According to r²SCAN+rVV10, CF₂ over Mo(110) half covered by a (2×1) O adlayer in threefold hollows (coverage 0.89 per nm², intact) has an adsorbate charge state from Bader charge analysis (net charge, electron gain negative) of -0.71 e and an adsorption-induced work function change of 0.29 eV.

According to rev-vdW-DF2 on r²SCAN+rVV10 geometries, the reaction Si-H + HF → Si-F + H2 of one molecule with one Si-H bond in hydrogenated amorphous SiCN with 21 atomic percent hydrogen (simulated as Si₄₆N₃₂C₂₆H₂₈) (at one 1.48 Å bond picked for a low product, with the attacked Si bonded to 1 H and 3 N, and the leaving H to 1 Si) (remark: not checked against measurements; the glass is a bond-switching model; this glass's gap and easiest reactions may be those of defects) has a ΔE(free molecule + empty glass → pre-reaction complex) of -0.40 eV.

At the r²SCAN-D4//ωB97X-D3(BJ) level, the gas-phase dissociative electron attachment e⁻ + SnFCl2 → SnCl2 + F⁻ (remark: not checked against measurements) shows a thermochemical threshold Eth(0 K) of -0.23 eV.

According to RPBE on rescaled r²SCAN geometries, a free-standing 1.77 nm thick (111) film of RuSi [Pm-3m] (21 atomic layers, both faces Si-terminated) has an electronic density of states at the Fermi energy, N(EF) of 0.193 states/(eV atom).

According to scalar-relativistic r²SCAN, an isolated neutral Mn–Re atom pair (lowest electronic state found, classical scattering by the repulsive part of the potential, by centre-of-mass energy) (remark: not checked against measurements) has a momentum transfer cross-section σmt at a collision energy of 100 eV of 3.86 Å², a momentum transfer cross-section σmt at a collision energy of 300 eV of 2.59 Å², a momentum transfer cross-section σmt at a collision energy of 1000 eV of 1.53 Å² and a momentum transfer cross-section σmt at a collision energy of 3000 eV of 0.849 Å².

According to LAK on r²SCAN geometries, a Zn atom (neighbours O at 1.93, 1.97 and 2.03 Å; nearest metal Ga at 2.77 Å; 1.91 Å from the defect) at an O vacancy (charge +1; the missing O was bonded to 2 Ga and 2 Zn; nearest metals Ga at 1.9 Å, Zn at 1.9 Å, Zn at 2.5 Å, Zn at 3.0 Å and Ga at 3.1 Å) in amorphous Ga-Zn oxide (Ga:Zn = 1:1) (remark: not checked against measurements; a learned potential made the glass; the isotropic part lacks core polarization; this form is never the stable one in HSE06) has an isotropic HFCC of ⁶⁷Zn of 122 MHz, a smallest-magnitude principal value of the ⁶⁷Zn hyperfine tensor of 114 MHz, a principal value of A(⁶⁷Zn) with the second-largest magnitude of 117 MHz and a largest-magnitude principal value of the ⁶⁷Zn hyperfine tensor of 134 MHz.

According to optB86b-vdW on r²SCAN geometries, the point defect Ru_C in cubic tantalum carbide TaC [Fm-3m, No. 225] (remark: not checked against measurements) has a dissolution energy of Ru with bulk Ru and diamond as reference states of 5.47 eV.

At the LAK on r²SCAN geometries level, a Ga atom (neighbours O at 1.81, 1.86 and 1.92 Å; H at 1.55 Å; nearest metal Zn at 2.99 Å; 1.55 Å from the defect) at an O vacancy holding one H (charge -1; as H on metal; the missing O was bonded to 3 In and 1 Ga; nearest metals Ga at 2.3 Å, In at 2.3 Å, In at 2.4 Å, In at 2.5 Å and Zn at 3.1 Å) in non-crystalline In–Ga–Zn oxide with [In]:[Ga]:[Zn] = 1:2:1 (remark: such values missed their lab check; a learned potential made the glass; it may ionize in a larger cell; metals trap two of the electrons, and in HSE06 such forms are almost never as stable as charge +1; includes a lasting rearrangement of the glass) shows a ⁷¹Ga quadrupolar coupling constant C_Q of 23.7 MHz and an electric field gradient asymmetry parameter of 0.81.

According to rev-vdW-DF2, the OSiO/Ru(0001) adsorption system has a shortest interfacial O–Ru bond, adsorbate O to surface Ru of 2.07 Å, a shortest interfacial Si–Ru bond, adsorbate Si to surface Ru of 2.37 Å and a d(O–Si) in the adsorbate of 1.64 Å.

At the r²SCAN + a Boltzmann size-effect model level, L10 PtZn [P4/mmm, No. 123] ((101) top surface, current in that plane and perpendicular to [010], single crystal with fully diffuse surfaces) (remark: not checked against measurements; its bulk resistivity comes from a calculation that missed its lab check) shows a ρ_film (5 nm, 295 K) of 10.8 micro-ohm cm, a ρ_film (10 nm, 295 K) of 7.05 micro-ohm cm and a ρ_film (20 nm, 295 K) of 5.00 micro-ohm cm.

According to ωB97M(2)//PBE0-D3(BJ), the gas-phase reaction TaI5 + H2S → TaI4(SH) + HI (remark: not checked against measurements; the barrier from the reactants' complex may be much higher) has an enthalpy of activation at 298 K (one step, relative to separated reactants) of 25.0 kJ/mol.

At the HSE06 hybrid DFT level, one absorbed water molecule (undissociated or split into a hydroxyl pair) in an amorphous oxide with cation ratio In:Ga:Zn = 5:1:3 (at a site beside a void where it rests at charge 0 as two hydroxyls, with O bonded to In at 2.15 Å, In at 2.31 Å, and O bonded to Zn at 2.25 Å, In at 2.35 Å, In at 2.42 Å, Fermi level at the conduction band minimum, against water vapour) (remark: a learned potential made the glass; not checked against measurements, and a related check on crystals missed; without dispersion; one site in one model; includes a lasting rearrangement of the glass) shows a formation energy at charge 0 of -1.04 eV.

At the DFT-LDA level, rock-salt SrO (stress-free, space group Fm-3m, pseudocubic axes a ≤ b ≤ c, single domain at 0 K and fixed strain) (remark: this method missed its lab check) shows a zero-frequency relative permittivity along a of 18.5, a static relative permittivity along the b axis of 18.5 and a static dielectric constant along c of 18.5.

At the r2SCAN meta-GGA level, Sb substituting for Si at the metastable form of the coincidence interface of Si-terminated NiSi2(111) with O-terminated α-quartz SiO2(0001) (substituting on the most open Si site, one solute atom per 0.88 nm², matched at 7:4 surface cells, rotated by 19.1°, SiO2 strained by 2.4% and 2.4%) (remark: not checked against measurements; an idealized interface, with no sites tried inside the SiO2; the partner has distorted; the clean interface may be only metastable) shows a solute binding energy relative to a substitutional site in bulk NiSi₂, negative if bound of -2.55 eV.

At the r²SCAN+rVV10 level, PH3 adsorbed on chlorinated monoclinic HfO2(-111), with 2.3 terminal Cl and 6.9 bridging Cl per nm² (coverage 0.76 per nm², intact) shows a deformation energy of the surface of 0.01 eV, an adsorbate preparation energy of 0.00 eV, an adsorbate-surface interaction energy E_int at the adsorbed geometry of -0.24 eV, a nonlocal dispersion component of E_ads of -0.13 eV, a zero-point energy change upon adsorption (ΔZPE) of 0.03 eV and a highest harmonic vibrational frequency of the adsorbate of 2416 cm⁻¹.

At the harmonic transition-state theory on optB88-vdW//rev-vdW-DF2 level, the reaction Al(C₂H₅)₃F* + IrF₅* → Al(C₂H₅)₂F* + Ir(C₂H₅)F₅* on the Al/Ir-terminated IrAl(110) surface (remark: the same calculation in rev-vdW-DF2 missed its lab check on barriers; a lower path, on which other bonds change too, may exist; only an estimate, as no saddle converged; further bonds break past the saddle) shows a lg(k_rev/s⁻¹) at 300 °C, site-normalised, unit coverages of -3.5.

According to r²SCAN+rVV10, α-PbO₂-structured TiO₂ with 1 Sn replacing Ti for every 8 formula units (stress-free, space group C2) (remark: not checked against measurements; the α-PbO2-type cell's phonons weren't tested) has a mean distance between titanium and its coordinating neighbours of 1.941 Å, an effective coordination number (ECoN) of Ti of 5.5, a mean distance between tin and its coordinating neighbours of 2.045 Å and an effective coordination number (ECoN) of Sn of 5.9.

At the RPBE-D3//r²SCAN+rVV10 level, TiI₄ on clean Ge(100)-p(2×2) with buckled dimers (coverage 0.78 per nm², intact) (remark: the same calculation in r2SCAN+rVV10 missed its lab check; the gap nearly closes, so it's sensitive to the cell and method) shows an adsorption energy, negative when adsorption is favourable of -1.68 eV.

According to r²SCAN on HSE06 geometries, the point defect Gaᵢ in monoclinic indium gallium zinc oxide InGaZnO₄ [P2/m, No. 10] (Ga and Zn ordered in rows, charge +2, spin 1/2, about Cs symmetry, nucleus: O with 1 Ga at 1.91 Å, 1 Zn at 2.08 Å and 2 In at 2.22 Å, 2.96 Å from the atom with the most spin, mean of 2 alike) (remark: this charge is never the stable one; in a test radical the isotropic part was over 25% off the all-electron value) has an isotropic ¹⁷O HFCC of -84.6 MHz and an axial component of the ¹⁷O hyperfine tensor, (A∥ − A_iso)/2 of -11.6 MHz.

At the r²SCAN with HSE06 band edges level, the point defect As_O in rutile SnO₂ [P4₂/mnm, No. 136] (remark: a lower state may be missing; an unsure finite-size correction; the host's gap may be too narrow; this method missed its lab check) shows an ε(+/3+) − Ev of 2.40 eV and an Ec − ε(+/3+) of 0.45 eV.

At the rev-vdW-DF2//r²SCAN+rVV10 level, the reaction P(SiH3)3(g) + Cl* → P(SiH3)2* + SiH3Cl(g) (exchange with a surface group; the two bonds swap partners) at a surface Ge atom next to Si on chlorine-passivated silicon (001) surface with 2×1 periodicity (2.36 nm² cell) (remark: not checked against measurements; includes a rearrangement after desorption) shows a desorption energy of the gaseous product of -0.34 eV.

According to LAK on r²SCAN geometries, heavily doped Si (Fd-3m) with C substituting for 0.463% of the host atoms (2.3×10²⁰ cm⁻³) (periodic array of neutral dopants, at the undoped r2SCAN lattice, no spin-orbit coupling) (remark: the same calculation in HSE06 missed its lab check) has a calculated change in Eg with doping (host-like valence edge to host-like conduction edge) of 0.002 eV.

According to r²SCAN+rVV10, the reaction Si-OH + HF → Si-F + H2O of one molecule with one Si-OH bond in amorphous SiO₂ with one OH group per six Si atoms (Si₃₆O₇₅H₆ model) (at one 1.62 Å bond picked for a low transition state, with the attacked Si bonded to 4 O, and the leaving O to 1 H and 1 Si at an angle of 118° to the bond) (remark: the glass is a bond-switching model; the highest of 2 saddles) has a ZPE correction to the barrier measured from the separated reactants (free gas and empty glass) of 0.04 eV.

At the HSE06 on r²SCAN geometries level, a Zn atom (bonded to 4 O; 2.44 Å from the defect) at an O vacancy (charge +2; the missing O was bonded to 1 In, 1 Ga and 2 Zn; nearest metals In at 2.3 Å, Zn at 2.4 Å, Zn at 2.5 Å, Ga at 3.1 Å and Zn at 3.2 Å) in amorphous In-Ga-Zn oxide (In:Ga:Zn = 4:1:1) (remark: such values missed their lab check; a learned potential made the glass; includes a lasting rearrangement of the glass) shows an electric quadrupole interaction constant C_Q(⁶⁷Zn) of -31.3 MHz.

At the scalar-relativistic r²SCAN level, an isolated neutral Sc–Ta atom pair (lowest electronic state found, positive if the Ta end is positive) shows a dipole moment μ at an interatomic distance of 1.3 Å of -0.70 D, a dipole moment μ at an interatomic distance of 1.4 Å of -1.12 D, a dipole moment μ at an interatomic distance of 1.5 Å of -1.52 D, a dipole moment μ at an interatomic distance of 1.6 Å of -1.94 D, a dipole moment μ at an interatomic distance of 1.8 Å of -3.90 D and a dipole moment μ at an interatomic distance of 2 Å of -3.49 D.

According to r²SCAN+rVV10, the reaction Si-H + NH3 → Si-NH2 + H2 of one molecule with one Si-H bond in hydrogenated amorphous silicon carbonitride (SiCN:H) with 39% H (modelled as Si36N22C28H54) (at one 1.47 Å bond picked as typical, with the attacked Si bonded to 1 H and 3 N, and the leaving H to 1 Si) (remark: the glass is a bond-switching model) has a ΔE_ZPE (free gas + empty glass → pre-reactive complex) of 0.03 eV, a ZPE correction to the barrier measured from the separated reactants (free gas and empty glass) of -0.08 eV and a zero-point contribution to the reaction energy (referenced to the isolated molecule and the empty glass, by-product in the gas phase) of -0.18 eV.

At the r²SCAN on PBEsol geometries level, randomly placed Cl atoms on N sites in Ta2N [P-3m1] (6.1 per 100 lattice sites, or 18% of the N sites) (remark: many defects may have changed form on relaxing; not fully relaxed) shows an electronic density of states at the Fermi energy, N(EF) of 0.44 states/(eV atom).

According to HSE06 on r²SCAN+rVV10 geometries, perovskite-type SrTiO₃ in which lanthanum replaces 1 of the strontium atoms and gallium replaces 1 of the titanium atoms in 8 formula units (one quasi-random cell, stress-free) (remark: not checked against measurements) has a ΔE vs. 0.875 SrTiO₃ (perovskite) + 0.125 LaGaO₃ (perovskite) of 7.4 meV per formula unit.

According to r2SCAN meta-GGA, the point defect Te_O in β-Ga₂O₃ [C2/m, No. 12] (in its lowest form at each charge) (remark: not checked against measurements) has a V_rel (q = 0) of 23.9 Å^3, a dE_f/dε for biaxial strain in the (001) plane, tension positive, q = 0 of -271 meV/% and a dE_f/dε (uniaxial stress ∥ [100], tensile ε > 0, q = 0) of -55 meV/%.

At the HSE06 ΔSCF level, an N atom (bonded to 1 Si at 1.84 Å, 1 Al at 1.91 Å and 2 Ga at 1.98 to 2.06 Å; 5.1 Å from the defect's centre; 0.7 Å into the Al0.25Ga0.75N from the interface at the N face (000-1) of Al0.25Ga0.75N) at an N vacancy (charge +3; 1.8 Å into the amorphous Si3N4 from the interface at the N face (000-1) of Al0.25Ga0.75N) in a stack of Si₃N₄ on polar Al₀.₂₅Ga₀.₇₅N surfaces (remark: atoms' shifts narrowly missed their lab check; one small model of the interface) shows an EB(N 1s, with defect) − EB(N 1s, same atom without defect) of 2.76 eV.

According to PBEsol at r²SCAN's lattice, the Naᵢ–B_Si complex in quartz (SiO₂) [P3₂21, No. 154] (charge 0, C1 symmetry) has a mean separation of the defect's boron atom from 2 neighbouring oxygen atoms of 1.442 Å.

According to r²SCAN+rVV10//rev-vdW-DF2, SiI* → I* + Si* on the Si-terminated (10-12) surface of TaSi₂ (remark: the same calculation in rev-vdW-DF2 missed its lab check; the saddle is mainly another motion than the bond's breaking) has an intrinsic activation energy of the surface step, from the adsorbed reactant of 0.55 eV.